First-principles data

At the MACE-MPA-0 (machine-learned potential) level, cubic Mg4GeSiO8 (space group No. 216) shows a polycrystalline shear modulus in the Voigt-Reuss-Hill approximation of 101.0 GPa, a VRH-averaged elastic modulus E of 249.7 GPa, a C11 of 271.9 GPa, a C12 of 100.8 GPa, a C44 of 112.8 GPa and a Poisson's ratio (Hill) of 0.236.

At the PET-OMat-S (machine-learned potential) level, orthorhombic Fe2PtPd2Ni3 intermetallic (space group No. 25) shows a polycrystalline shear modulus in the Voigt-Reuss-Hill approximation of 82.40 GPa, a VRH-averaged elastic modulus E of 200.7 GPa, a Poisson's ratio (Hill) of 0.218, a polycrystalline longitudinal sound velocity of 4.526 km s⁻¹, a polycrystalline transverse sound velocity of 2.718 km s⁻¹ and a Debye temperature derived from elastic moduli of 381.2 K.

According to SevenNet-l3i5 (machine-learned potential), rhombohedral scandium bismuth aluminum oxide ScBi2AlO6 (space group No. 146) has a polycrystalline shear modulus in the Voigt-Reuss-Hill approximation of 55.18 GPa, a VRH-averaged elastic modulus E of 141.4 GPa, a C11 of 220.5 GPa, a C12 of 106.8 GPa, a C13 of 47.80 GPa and a C33 of 156.7 GPa.

At the PET-OMat-S (machine-learned potential) level, Al3PBiSb (space group P3m1) shows a polycrystalline shear modulus in the Voigt-Reuss-Hill approximation of 28.16 GPa, a VRH-averaged elastic modulus E of 71.45 GPa, a C11 of 91.28 GPa, a C12 of 32.61 GPa, a C13 of 27.14 GPa and a C33 of 107.1 GPa.

At the rigid-ion Morse (force field) level, rhombohedral Zn2GeSnO6 (space group No. 146) shows a polycrystalline shear modulus in the Voigt-Reuss-Hill approximation of 71.84 GPa, a VRH-averaged elastic modulus E of 188.2 GPa, a C11 of 332.6 GPa, a C12 of 131.2 GPa, a C13 of 80.51 GPa and a C33 of 259.1 GPa.

At the PET-MAD-S 1.6+D3(BJ) (machine-learned potential) level, cubic perovskite SZO shows a polycrystalline shear modulus in the Voigt-Reuss-Hill approximation of 95.78 GPa, a VRH-averaged elastic modulus E of 239.9 GPa, a C11 of 341.7 GPa, a C12 of 71.50 GPa, a C44 of 75.87 GPa and a Poisson's ratio (Hill) of 0.253. Experimentally, SrZrO3 (Pnma) has a Poisson's ratio of 0.25. Experimentally, SrZrO3 (perovskite, Pnma) has a Young's modulus of 170 GPa.

At the Stillinger-Weber (force field) level, Cd3HgS3Se (space group Pm) shows a polycrystalline shear modulus in the Voigt-Reuss-Hill approximation of 34.42 GPa and a VRH-averaged elastic modulus E of 86.63 GPa.

According to MACE-MPA-0+D3(BJ) (machine-learned potential), trigonal indium gallium selenide In3GaSe4 (space group No. 156) has a polycrystalline shear modulus in the Voigt-Reuss-Hill approximation of 15.62 GPa, a VRH-averaged elastic modulus E of 40.07 GPa, a C11 of 71.06 GPa, a C12 of 26.84 GPa, a C13 of 11.08 GPa and a C33 of 47.43 GPa.

At the LDA level, tetragonal In2TeSe (space group No. 123) shows a polycrystalline shear modulus in the Voigt-Reuss-Hill approximation of 9.31 GPa, a VRH-averaged elastic modulus E of 26.34 GPa, a C11 of 82.43 GPa, a C12 of 56.74 GPa, a C13 of 27.77 GPa and a C33 of 78.19 GPa.

At the MACE-MPA-0 (machine-learned potential) level, tetragonal TiTaRu2 intermetallic (space group No. 123) shows a polycrystalline shear modulus in the Voigt-Reuss-Hill approximation of 58.89 GPa, a VRH-averaged elastic modulus E of 162.5 GPa, a C11 of 325.0 GPa, a C12 of 159.5 GPa, a C13 of 203.0 GPa and a C33 of 249.4 GPa.

According to Tersoff (force field), rhombohedral Ge3Si7 (space group No. 160) has a polycrystalline shear modulus in the Voigt-Reuss-Hill approximation of 54.75 GPa, a VRH-averaged elastic modulus E of 136.7 GPa, a C11 of 173.3 GPa, a C12 of 54.89 GPa, a C13 of 44.42 GPa and a C33 of 182.6 GPa.

According to PBE, InGa2Sb3 (space group Imm2) (remark: doubtful) has a polycrystalline shear modulus in the Voigt-Reuss-Hill approximation of 23.93 GPa, a VRH-averaged elastic modulus E of 60.26 GPa, a Poisson's ratio (Hill) of 0.259, an estimated Vickers hardness (empirical correlation) of 3.613 GPa, a polycrystalline longitudinal sound velocity of 3.712 km s⁻¹ and a polycrystalline transverse sound velocity of 2.116 km s⁻¹.